DFT results

Q: What does r2SCANh give for AlB$_{2}$P$_{2}$Sb [P3m1]?
A: The computed electronic band gap is 1.06 eV.

Task: estimate the DFT-r2SCAN result for V$_{2}$W$_{7}$ [P$\bar{3}$m1].
Answer: cell length a 4.421 Å and cell length c 8.132 Å